First-principles data

tetragonal GaIn2Zr (space group No. 139), (101)-oriented surface by the study of adsorption in HSE06+D4 (starting from r2SCAN's structures) → HSE06+D4 adsorption energy of hydrogen -0.17 eV
orthorhombic Bi2SnRh3 (space group No. 63), (100)-oriented surface by the study of adsorption in HSE06+D4 (starting from r2SCAN's structures) → HSE06+D4 adsorption energy of hydrogen -0.82 eV, CO adsorption energy (HSE06+D4) -2.15 eV, HSE06-D4 adsorption energy of H relative to that of CO 1.33 eV
orthorhombic IrTi3N (space group No. 63), (130)-oriented surface by the study of adsorption in HSE06+D4 (starting from r2SCAN's structures) → HSE06+D4 adsorption energy of hydrogen -1.245 eV
Ti4C3N (space group R-3m), (0001) surface by the study of adsorption in HSE06+D4 (starting from r2SCAN's structures) → HSE06+D4 adsorption energy of hydrogen -0.952 eV
trigonal Hf2SmN3 (space group No. 164), (10-12)-oriented surface by the study of adsorption in HSE06+D4 (starting from r2SCAN's structures) → HSE06+D4 adsorption energy of hydrogen -0.66 eV, HSE06+D4 adsorption energy of nitrogen 0.28 eV, E_ads(H) − E_ads(N) (HSE06+D4) -0.94 eV
Y3MoO6 (space group R-3), (0001) surface by the study of adsorption in HSE06+D4 (starting from r2SCAN's structures) → HSE06+D4 adsorption energy of hydrogen -0.91 eV
tetragonal Pb2AlTi5 (space group No. 140), (001)-oriented surface by the study of adsorption in HSE06+D4 (starting from r2SCAN's structures) → HSE06+D4 adsorption energy of hydrogen -1.14 eV
orthorhombic Rh3Mg (space group No. 44), (010)-oriented surface by the study of adsorption in HSE06+D4 (starting from r2SCAN's structures) (remark: on one of two sides that nearly tie) → HSE06+D4 adsorption energy of hydrogen -1.108 eV
monoclinic Zn2Au4Ag5 (space group No. 12), (31-2)-oriented surface by the study of adsorption in HSE06+D4 (starting from r2SCAN's structures) → HSE06+D4 adsorption energy of hydrogen -0.06 eV, HSE06+D4 adsorption energy of chlorine -1.17 eV, E_ads(H) − E_ads(Cl) (HSE06+D4) 1.11 eV
BaSn3O4 (space group P21/c), (100) surface, slab: large by the study of adsorption in HSE06+D4 (starting from r2SCAN+rVV10's structures) → HSE06+D4 adsorption energy of hydrogen 0.70 eV
tetragonal Ni4NaAs3 (space group No. 123), (102)-oriented surface by the study of adsorption in HSE06+D4 (starting from r2SCAN's structures) → HSE06+D4 adsorption energy of hydrogen 0.11 eV, CO adsorption energy (HSE06+D4) -1.37 eV, HSE06-D4 adsorption energy of H relative to that of CO 1.48 eV
chalcopyrite zinc germanium phosphide (space group No. 122), (102)-oriented surface by the study of adsorption in HSE06+D4 (starting from r2SCAN+rVV10's structures) → HSE06+D4 adsorption energy of hydrogen -0.74 eV
Ti3SiN (space group P4/mmm), (001) surface by the study of adsorption in HSE06+D4 (starting from r2SCAN's structures) → HSE06+D4 adsorption energy of hydrogen -0.79 eV
monoclinic CdAg2GeTe2Se2 (space group No. 5), (100)-oriented surface by the study of adsorption in HSE06+D4 (starting from r2SCAN+rVV10's structures) → HSE06+D4 adsorption energy of hydrogen 1.19 eV
tetragonal Au2Pt (space group No. 139), (103)-oriented surface by the study of adsorption in HSE06+D4 (starting from r2SCAN's structures) → HSE06+D4 adsorption energy of hydrogen -0.671 eV, CO adsorption energy (HSE06+D4) -1.98 eV, HSE06-D4 adsorption energy of H relative to that of CO 1.31 eV
orthorhombic Sn2Pd5 (space group No. 72), (110)-oriented surface by the study of adsorption in HSE06+D4 (starting from r2SCAN's structures) → HSE06+D4 adsorption energy of hydrogen -0.71 eV, CO adsorption energy (HSE06+D4) -1.57 eV, HSE06-D4 adsorption energy of H relative to that of CO 0.86 eV
rhombohedral Au17Ba2 (space group No. 166), (10-11)-oriented surface by the study of adsorption in HSE06+D4 (starting from r2SCAN's structures) (remark: on one of two sides that nearly tie) → HSE06+D4 adsorption energy of hydrogen -0.06 eV, CO adsorption energy (HSE06+D4) -0.48 eV, HSE06-D4 adsorption energy of H relative to that of CO 0.42 eV
Cu2ZnSiSeS3 (space group Cm), (010) surface by the study of adsorption in HSE06+D4 (starting from r2SCAN's structures) (remark: at this coverage) → HSE06+D4 adsorption energy of hydrogen 0.69 eV
triclinic Ni4Li3SbO8 (space group No. 2), (1-12)-oriented surface, slab: large by the study of adsorption in HSE06+D4 (starting from r2SCAN's structures) → HSE06+D4 adsorption energy of hydrogen 0.77 eV
orthorhombic Nd2NCl3 (space group No. 60), (100)-oriented surface by the study of adsorption in HSE06+D4 (starting from r2SCAN+rVV10's structures) → HSE06+D4 adsorption energy of hydrogen 1.99 eV
cubic ordered In0.25Al0.75As (space group No. 215), (100)-oriented surface by the study of adsorption in HSE06+D4 (starting from r2SCAN's structures) → HSE06+D4 adsorption energy of hydrogen 0.61 eV
hexagonal ordered Hf0.25Zr0.75 (space group No. 194), (20-21)-oriented surface by the study of adsorption in HSE06+D4 (starting from r2SCAN's structures) → HSE06+D4 adsorption energy of hydrogen -1.28 eV
cubic ordered Mg0.25Zn0.75S (space group No. 215), (100)-oriented surface by the study of adsorption in HSE06+D4 (starting from r2SCAN's structures) → HSE06+D4 adsorption energy of hydrogen 1.40 eV
BaPtAs2 (space group Cmcm), (010) surface by the study of adsorption in HSE06+D4 (starting from r2SCAN's structures) (remark: at this coverage) → HSE06+D4 adsorption energy of hydrogen 0.65 eV, E_ads(H) − E_ads(S) (HSE06+D4) 1.00 eV
rhombohedral Hf3N (space group No. 167), (11-23)-oriented surface by the study of adsorption in HSE06+D4 (starting from r2SCAN's structures) → HSE06+D4 adsorption energy of hydrogen -1.59 eV
tetragonal HgMoHf2 (space group No. 123), (001)-oriented surface by the study of adsorption in HSE06+D4 (starting from r2SCAN's structures) → HSE06+D4 adsorption energy of hydrogen -1.02 eV
orthorhombic GaZr4N2 (space group No. 63), (130)-oriented surface by the study of adsorption in HSE06+D4 (starting from r2SCAN's structures) → HSE06+D4 adsorption energy of hydrogen -1.63 eV, HSE06+D4 adsorption energy of nitrogen -2.62 eV, E_ads(H) − E_ads(N) (HSE06+D4) 0.99 eV
monoclinic Ta4CN (space group No. 12), (111)-oriented surface by the study of adsorption in HSE06+D4 (starting from r2SCAN's structures) → HSE06+D4 adsorption energy of hydrogen -1.22 eV, HSE06+D4 adsorption energy of nitrogen -2.66 eV, E_ads(H) − E_ads(N) (HSE06+D4) 1.45 eV
trigonal Hf2ScN3 (space group No. 164), (10-12)-oriented surface by the study of adsorption in HSE06+D4 (starting from r2SCAN's structures) → HSE06+D4 adsorption energy of hydrogen -0.64 eV
hexagonal Pt8Ca2Si (space group No. 187), (0001)-oriented surface by the study of adsorption in HSE06+D4 (starting from r2SCAN's structures) → HSE06+D4 adsorption energy of hydrogen -0.732 eV
rhombohedral AlRh4Si3 (space group No. 146), (10-11)-oriented surface by the study of adsorption in HSE06+D4 (starting from r2SCAN's structures) → HSE06+D4 adsorption energy of hydrogen -0.20 eV
Li2CdGeS4 (space group Pmn21), (010) surface by the study of adsorption in HSE06+D4 (starting from r2SCAN+rVV10's structures) → HSE06+D4 adsorption energy of hydrogen 1.35 eV